WMoN2 (P3m1), biaxially strained by -0.75% in the (0001) plane; PET-OMat-S (machine-learned potential); atomic volume 10.1 Å³/atom